Calculations on the reaction O(surface) + F2(g) → 2 F(surface) + 1/2 O2(g) on rearranged form of fluorinated hexagonal La2O3(0001), with F, after replacing 0.8 O per nm² by 2 F each (A = 1.20 nm² per surface cell) with HSE06//r2SCAN+rVV10 (remark: not checked against measurements) yield a mean reaction energy (from zero up to this coverage) of -4.74 eV.
With rev-vdW-DF2//r2SCAN+rVV10, we obtain for the reaction 1/2 Br2(g) → Br(surface) on Br adsorbed on clean W(110), coverage 3.5 nm⁻² (A = 0.85 nm² per surface cell) (remark: r2SCAN+rVV10 missed its lab check) a mean reaction energy (from zero up to this coverage) of -2.64 eV and a mean reaction energy (from 1.2 per nm² up to this coverage) of -2.64 eV.
With RPA@PBEsol//r2SCAN+rVV10, we obtain for the reaction HF(g) → HF(surface, split or whole) on reconstructed, initially bare β-Si3N4(0001) surface with 9.3 HF/nm² adsorbed (A = 1.50 nm² per surface cell) (remark: not checked against measurements; a rebuilt layer, which a real surface needn't reach; its edge-sharing tetrahedra may be unusually reactive) a mean reaction energy (from zero up to this coverage) of -2.90 eV.
With r2SCAN+rVV10, we obtain for the reaction O(surface) + 2 HBr(g) → 2 Br(surface) + H2O(g) on tetragonal SrTiO3(001) with SrO termination, initially bare, after exchange of 5.0 O/nm², each for 2 Br (A = 1.21 nm² per surface cell) (remark: not checked against measurements; a rebuilt layer, which a real surface needn't reach) a mean reaction energy (from zero up to this coverage) of -2.50 eV and a mean reaction energy (from 2.5 per nm² up to this coverage) of -1.73 eV.
With HSE06//r2SCAN+rVV10, we obtain for the reaction 1/2 Cl2(g) → Cl(surface) on initially bare 4H-SiC(11-20) after adsorption of 3.7 Cl per nm² (A = 1.07 nm² per surface cell) (remark: r2SCAN+rVV10 missed its lab check on metals) a mean reaction energy (from zero up to this coverage) of -2.11 eV and a mean reaction energy (from 1.9 per nm² up to this coverage) of -2.09 eV.
Calculations on the reaction 1/2 F2(g) → F(surface) on F adsorbed on clean Ag(111), coverage 10.4 nm⁻² (A = 0.86 nm² per surface cell) with r2SCAN+rVV10 (remark: this method missed its lab check; a rebuilt layer, which a real surface needn't reach) yield a mean reaction energy (from zero up to this coverage) of -2.62 eV and a mean reaction energy (from 7.0 per nm² up to this coverage) of -2.35 eV.
Calculations on the reaction O(surface) + Cl2(g) → 2 Cl(surface) + 1/2 O2(g) on initially clean monoclinic WO3(001) with 0.9 × 10¹⁴ O atoms per cm² replaced, each by 2 Cl atoms (A = 1.08 nm² per surface cell) with HSE06//r2SCAN+rVV10 (remark: not checked against measurements) yield a mean reaction energy (from zero up to this coverage) of 0.77 eV.
Calculations on the reaction O(g) → O(surface) on initially bare InP(110), after adsorbing 0.7 O per nm² (1.47 nm² cell) with HSE06//r2SCAN+rVV10 (remark: r2SCAN+rVV10 missed its lab check on metals; this coverage is unstable against its neighbours, or a lower structure was missed) yield a mean reaction energy (from zero up to this coverage) of -4.25 eV.
Calculations on the reaction 1/2 H2(g) → H(surface) on NbN(100) slab, initially bare, with H surface coverage of 5.2 atoms per square nanometre (A = 0.78 nm² per surface cell) with rev-vdW-DF2//r2SCAN+rVV10 (remark: not checked against measurements; a rebuilt layer, which a real surface needn't reach) yield a mean reaction energy (from zero up to this coverage) of 0.00 eV and a mean reaction energy (from 2.6 per nm² up to this coverage) of -0.06 eV.
Calculations on the reaction N(surface) + 2 H2O(g) → 2 O(surface) + NH3(g) + 1/2 H2(g) on formerly bare ZrN(100) after exchanging 1.2 N per nm² for O at 2 O per N (A = 0.84 nm² per surface cell) with rev-vdW-DF2//r2SCAN+rVV10 (remark: not checked against measurements) yield a mean reaction energy (from zero up to this coverage) of -1.64 eV.
Calculations on the reaction HF(g) → HF(surface, split or whole) on originally bare (010) face of alpha-MoO3 after uptake of 10.8 HF molecules per square nanometer (A = 1.29 nm² per surface cell) with RPBE//r2SCAN+rVV10 (remark: not checked against measurements; a rebuilt layer, which a real surface needn't reach; the slab may be too thin) yield a mean reaction energy (from zero up to this coverage) of -0.26 eV and a mean reaction energy (from 7.0 per nm² up to this coverage) of -0.16 eV.
With RPBE//r2SCAN+rVV10, we obtain for the reaction O(surface) + F2(g) → 2 F(surface) + 1/2 O2(g) on α-Al2O3(1-102) (initially bare) after replacement of 6.6 O/nm² with 2 F per O (A = 1.22 nm² per surface cell) (remark: not checked against measurements; a rebuilt layer, which a real surface needn't reach) a mean reaction energy (from zero up to this coverage) of -4.85 eV.
Calculations on the reaction 1/2 F2(g) → F(surface) on initially bare Au(100), after adsorbing 17.8 F per nm² (1.34 nm² cell) with RPBE//r2SCAN+rVV10 (remark: r2SCAN+rVV10 missed its lab check; a rebuilt layer, which a real surface needn't reach) yield a mean reaction energy (from zero up to this coverage) of -1.36 eV and a mean reaction energy (from 11.9 per nm² up to this coverage) of -1.25 eV.
Calculations on the reaction N(g) → N(surface) on initially clean NiSi(010) (Pnma setting, b the shortest axis) after adsorption of 3.5 N/nm² (A = 1.13 nm² per surface cell) with rev-vdW-DF2//r2SCAN+rVV10 (remark: not checked against measurements; a rebuilt layer, which a real surface needn't reach; the starting surface has a lower form) yield a mean reaction energy (from zero up to this coverage) of -6.19 eV.
Calculations on the reaction HF(g) → HF(surface, split or whole) on rearranged form of bare monoclinic ZrO2(001), after adsorbing 16.8 HF per nm² (1.07 nm² cell) with RPA@PBEsol//r2SCAN+rVV10 (remark: not checked against measurements; a rebuilt layer, which a real surface needn't reach) yield a mean reaction energy (from zero up to this coverage) of -1.29 eV.
Calculations on the reaction OH(surface) + 1/2 Cl2(g) → Cl(surface) + 1/2 O2(g) + 1/2 H2(g) on Si(111), with one OH on each top Si atom, after replacing 2.6 OH per nm² by Cl (1.15 nm² cell) with r2SCAN+rVV10 (remark: this method missed its lab check on metals) yield a mean reaction energy (from zero up to this coverage) of 1.34 eV.
With RPBE//r2SCAN+rVV10, we obtain for the reaction N(surface) + 3/2 F2(g) → 3 F(surface) + 1/2 N2(g) on formerly bare GaN(10-10) after exchanging 1.0 N per nm² for F at 3 F per N (A = 0.99 nm² per surface cell) (remark: not checked against measurements) a mean reaction energy (from zero up to this coverage) of -10.91 eV.
With RPBE//r2SCAN+rVV10, we obtain for the reaction 1/2 S2(g) → S(surface) on S adsorbed on clean Rh(111), coverage 4.0 nm⁻² (A = 0.75 nm² per surface cell) (remark: r2SCAN+rVV10 missed its lab check; r2SCAN+rVV10's magnetism here may be an artefact) a mean reaction energy (from zero up to this coverage) of -2.52 eV and a mean reaction energy (from 1.3 per nm² up to this coverage) of -2.47 eV.
Calculations on the reaction O(surface) + 2 HF(g) → 2 F(surface) + H2O(g) on α-cristobalite SiO2(101) with 4.9 F per nm², after replacing 1.8 O per nm² by 2 F each (1.63 nm² cell) with RPBE//r2SCAN+rVV10 (remark: not checked against measurements) yield a mean reaction energy (from zero up to this coverage) of -0.69 eV and a mean reaction energy (from 1.2 per nm² up to this coverage) of -0.73 eV.
Calculations on the reaction O(g) → O(surface) on Ge(100)-(2×1) with singly H-capped dimer atoms and 18.8 O/nm² adsorbed (A = 1.28 nm² per surface cell) with HSE06//r2SCAN+rVV10 (remark: r2SCAN+rVV10 missed its lab check on metals; a rebuilt layer, which a real surface needn't reach) yield a mean reaction energy (from zero up to this coverage) of -5.29 eV.
Calculations on the reaction HF(g) → F(surface) + 1/2 H2(g) on GaAs(110) slab, initially bare, with F surface coverage of 22.2 atoms per square nanometre (A = 1.35 nm² per surface cell) with HSE06//r2SCAN+rVV10 (remark: r2SCAN+rVV10 missed its lab check on metals; a rebuilt layer, which a real surface needn't reach) yield a mean reaction energy (from zero up to this coverage) of -0.31 eV.
With RPBE//r2SCAN+rVV10, we obtain for the reaction H2S(g) → S(surface) + H2(g) on S adsorbed on clean Ir(100), coverage 10.2 nm⁻² (A = 1.18 nm² per surface cell) (remark: r2SCAN+rVV10 missed its lab check) a mean reaction energy (from zero up to this coverage) of -1.08 eV.
With r2SCAN+rVV10, we obtain for the reaction H2S(g) → S(surface) + H2(g) on initially bare TiN(100), after adsorbing 1.4 S per nm² (0.71 nm² cell) (remark: not checked against measurements; a rebuilt layer, which a real surface needn't reach) a mean reaction energy (from zero up to this coverage) of -0.95 eV.
Calculations on the reaction HCl(g) → HCl(surface, split or whole) on anatase TiO2(001) with 10.9 HCl per nm² adsorbed on the clean surface (A = 1.28 nm² per surface cell) with r2SCAN+rVV10 (remark: not checked against measurements; a rebuilt layer, which a real surface needn't reach; the starting surface has a lower form) yield a mean reaction energy (from zero up to this coverage) of -1.00 eV and a mean reaction energy (from 7.0 per nm² up to this coverage) of -0.48 eV.